Sc₂HfIr₄Al (R-3m, #166) / PBEsol / calculated band gap 0.00 eV
HfRhBi (P63mc), (10-13) surface / r2SCAN+rVV10 (remark: perhaps lowered by a distortion) / surface energy 0.89 J/m²
Tc (P63/mmc) / HSE06 / calculated band gap 0.00 eV [experiment: Tc (hcp, P63/mmc): band gap = 0 eV (a metal, no gap)]
ordered In₁.₇₅Al₀.₂₅O₃ (P4₂/nmc, #137), temperature: 300 / Boltzmann equation in PET-MAD, on a structure that the potential relaxed and DFT didn't / mean lattice thermal conductivity at 300 K by the Boltzmann equation in a learned potential 2.61 W/(m K) / lattice thermal conductivity in its best direction at 300 K by the Boltzmann equation in a learned potential 2.85 W/(m K) / lattice thermal conductivity in its worst direction at 300 K by the Boltzmann equation in a learned potential 2.13 W/(m K) / ratio of the best direction's lattice thermal conductivity to the worst's at 300 K by the Boltzmann equation in a learned potential 1.34 / mean lattice thermal conductivity with one isotope of each element at 300 K by the Boltzmann equation in a learned potential 2.61 W/(m K) / mean width of the phonons, as a share of their frequency, at 300 K by the Boltzmann equation in a learned potential 4.22 %
Ra2YBiO6 (Fm-3m), temperature: 300 / derived from AMSET without the carriers' screening of phonons (r2SCAN's bands fitted to HSE06's, with spin-orbit coupling), and from the phonons' Boltzmann equation (r2SCAN) / peak figure of merit with electrons at 900 K for the lattice scaled from 300 K 0.27
Sr₂Cu₃Zn₈Al₆(01-12) surface (R-3m, #166) / PBEsol / surface energy 1.24 J/m²
HfZrCu (Fmmm), (120) surface / r2SCAN / surface energy 1.89 J/m²
CaCu₃Co₄O₁₂(110) surface (Im-3, #204) / r2SCAN / surface energy 1.21 J/m²
BaNbO₃ (P6₃/mmc, #194) / r2SCAN / contrast of the reflectance between polarisations at 633 nm 23 points / mean ε2 of the transitions between bands from 800 to 2500 nm 11.4 / mean absorption of a small sphere in water from 700 to 1350 nm 20.3 μm² per μm³ / mean absorption of a small sphere in water from 400 to 700 nm 10.7 μm² per μm³
chalcopyrite BeGeP₂(110) surface / r2SCAN / ionization potential 5.64 eV
Th₂CN (R-3m, #166), spin-orbit: if heavy / the Boltzmann equation for a metal (on r2SCAN's electron-phonon coupling, with PBEsol's spin-orbit correction) / phonon-limited resistivity at 300 K 39.74 μΩ cm / phonon-limited resistivity at 300 K along the best direction in r2SCAN, with any correction for spin-orbit coupling 34.71 μΩ cm / ratio of the highest to the lowest resistivity by direction in r2SCAN, with any correction for spin-orbit coupling 1.23 / mean free path of electrons at 300 K in r2SCAN, with any correction for spin-orbit coupling 3.6 nm / Drude lifetime of the electrons at 300 K in r2SCAN, with any correction for spin-orbit coupling 5.0 fs / resistivity at 300 K of a square wire 8 nm wide in r2SCAN, with any correction for spin-orbit coupling 51.0 μΩ cm
ZrSeS₂ (P2₁/m, #11) / r2SCAN+rVV10 / density 4.37 g/cm³ / energy above competing phases 54 meV/atom / cohesive energy 5.04 eV/atom
Zn₃Si₂O₇(10-3) surface (P2₁, #4) / r2SCAN / surface energy 0.82 J/m²
ordered In₀.₄Al₀.₆Sb (C2, #5), temperature: 300, bands: hse06, carriers: electrons, doping: 19 / phonons at Γ and the response to a field (r2SCAN+rVV10) / static permittivity, as AMSET was given it 13.2 / polar phonon's effective energy 26 meV
Li3LuAt6 (C2) / HSE06 / calculated band gap 3.50 eV
LaBe₂N₂ (P4/mbm, #127) / r2SCAN+rVV10 / energy of formation -1.30 eV per atom
MgZn₂Sb₃ (P2₁/c, #14) / HSE06 / calculated least direct gap 0.91 eV
BaAu₆In₄ (P-6, #174) / r2SCAN / shear modulus 18 GPa / Young's modulus 50 GPa
Pb₄La₄Ti₇O₂₄ (P3, #143) / r2SCANh / volume 12.2 Å³ per atom
ordered Mg₀.₅Zn₀.₅Se (Pmn2₁, #31) / HSE06, with r2SCAN's spin-orbit correction / calculated band gap in the photodiode 2.88 eV
ordered HgTe₀.₅S₀.₅ (I-42d, #122) / HSE06 with spin-orbit coupling / inversion energy by HSE06 (negative if inverted) -0.12 eV
CuAu-ordered GaAlAs2 (P-4m2) / HSE06 / complexity factor of the electrons in HSE06 2.2 / electron mass in HSE06, in the lightest direction 0.17 mₑ / electron mass in HSE06, in the heaviest direction 0.17 mₑ / least vertical distance from the electrons' band to the next, near its edge, in HSE06 0.10 eV / assured complexity factor of the electrons in HSE06 2.2 / assured density-of-states mass of the electrons in HSE06 0.29 mₑ
In2Se3 (Cmc21) / r2SCAN+rVV10 / net moment 0.00 μB per atom
Mg2MnTi3O8 (R3m), double counting: following, bands: pbesol, kelvin: 600 / PBEsol+DMFT at 600 K, paramagnetic, with an assumed rate for phonons (remark: with mostly assumed scattering) / resistivity at 600 K by DMFT 337 μΩ cm / Seebeck coefficient at 600 K by DMFT -52 μV/K
BeScAlTiO₆ (Pna2₁, #33), temperature: 300 / Boltzmann equation in the hybrid HSE06 / mean lattice thermal conductivity at 300 K by the Boltzmann equation in HSE06 9.26 W/(m K) / lattice thermal conductivity in its worst direction at 300 K by the Boltzmann equation in HSE06 8.13 W/(m K) / ratio of the best direction's lattice thermal conductivity to the worst's at 300 K by the Boltzmann equation in HSE06 1.22 / mean width of the phonons, as a share of their frequency, at 300 K by the Boltzmann equation in HSE06 1.38 % / share of the lattice thermal conductivity that is tunnelling between modes at 300 K by the Boltzmann equation in HSE06 9.07 %
DyAlWO₆ (Pna2₁, #33) / HSE06 (remark: 4f levels left out) / calculated band gap 4.81 eV
ordered Ta₀.₇₅Nb₀.₂₅(221) surface (Pm-3n, #223) / r2SCAN / surface energy 2.59 J/m²
AgGeSbSe₃ (Cc, #9) / r2SCAN / energy above competing phases 30 meV/atom
SbSe (P-3m1, #164) / vdW-DF-cx / net moment 0.00 μB per atom
Sr₂ZrTi(BO₃)₄ (P-1, #2) / r2SCAN / electronic permittivity by r2SCAN 3.46
TaNb₂Ga (P4₂/mmc, #131) / r2SCAN / calculated band gap 0.00 eV
Ta₆Nb₄O₇ (P4/mmm, #123) / r2SCAN / volume 13.3 Å³ per atom